Simulation summary

DFT (PBE) predicts that the ordered Sc0.75In0.25N (11-20) surface (space group R-3m, no. 166) (thickness t = 8.1 Å) has an EA of 3.23 eV.
PBE+D3(BJ) predicts that an isolated sheet of TaHfSe4 (space group C2/m, no. 12) (3-layer) has a density of states within about 0.2 eV of the Fermi energy of 0.381 states/eV per atom.